polar o-Hf0.5Zr0.5O2 co-doped with cation-site La (3.12%) and anion-site H (1.56%) (fully relaxed at zero stress, one Zr16Hf15LaO63H special quasirandom structure, uniform switching path that exchanges the polar and spacer layers) was studied in r²SCAN (remark: not checked against measurements), where its energy difference between the reversed and initial states at fixed dopant positions equals 14.1 meV per formula unit and its ½ΔP on switching, c-axis component equals 49.7 μC/cm2.